Computed values

A (0001)-oriented surface of Ca3Sc2Sn3 [#193] was studied in r²SCAN, where its surface energy equals 0.78 J/m2.

LiSr4B3N6 [Im-3m] was studied in r2SCAN+U, at the ground state's structure, where its estimated depth of Ce³⁺'s 5d level below the conduction band equals 0.06 eV.